crystal	symmetry	system	method	modulus of elasticity in shear [GPa]	E-modulus [GPa]
Fe8Ga	R-3	-	r2SCAN meta-GGA	77	199
Fe5GeB2	I4/mcm	-	r2SCAN meta-GGA	114	287
tetragonal HfNb2H4	I41/a	-	DFT (PBEsol)	59	158
Li4Ni3Ti3Sb2O16	C2/m	-	r2SCAN+U	65	165
orthorhombic Hf2CoCuGe2	Pmc21	-	r2SCAN meta-GGA	85	216
Na2C2O4	P21/c	-	r2SCAN meta-GGA	20	52
hexagonal MnZnGa	P63/mmc	-	r2SCAN meta-GGA	43	110
orthorhombic Mn5Co3	Cmmm	-	r2SCAN meta-GGA	99	243
hexagonal Sc2Fe3Si	P63/mmc	-	r2SCAN meta-GGA	90	217
monoclinic Rb2AsS3	P21/c	-	r2SCAN meta-GGA	4	10
orthorhombic Mn2ZnN	Cmcm	-	r2SCAN meta-GGA	76	184
PdSe	P42/m	-	r2SCAN+rVV10	24	67
ZrMoN2	P4/mmm	no spin	r2SCAN meta-GGA	121	320
orthorhombic Sc2Pd5Al	Pbam	-	r2SCAN meta-GGA	24.5	69.6
tetragonal TaAu	P4/mmm	-	r2SCAN meta-GGA	83	221
tetragonal LiCuIn2S4	I-4	-	r2SCAN meta-GGA	22	59
hexagonal CeNi5	P6/mmm	-	r2SCAN meta-GGA	71	187
cubic PZO	-	-	r2SCAN meta-GGA	85	219
tetragonal Ba2Nb5O9	P4/mmm	-	r2SCAN meta-GGA	116	290
orthorhombic Ba2Sb2O7	Imma	-	r2SCAN meta-GGA	76	193
B19 MoPt	-	-	r2SCAN meta-GGA	149	383
cubic Zr3WN4	Pm-3m	-	r2SCAN meta-GGA	137	354
tetragonal Ba2OTe	P4/nmm	-	r2SCAN+rVV10	18	47
cubic Fe2IrSi	F-43m	-	r2SCAN meta-GGA	71	193
Ti2Cr3Pt3	Pmmm	-	r2SCAN meta-GGA	98	248
orthorhombic Rb2LiVS4	Fddd	-	r2SCAN+rVV10	10	25
NaSbSe2	R-3m	-	r2SCAN meta-GGA	25	62
orthorhombic Zr2Zn2Al	Cmmm	-	r2SCAN meta-GGA	70	175
triclinic MnFe4Ga	P-1	-	r2SCAN meta-GGA	66	171
monoclinic Ta2NbC2	C2/c	-	r2SCAN meta-GGA	142	359
hexagonal NbFeB	P-62m	-	r2SCAN meta-GGA	169	411
hexagonal CoTa3S6	P6322	-	r2SCAN meta-GGA	66	159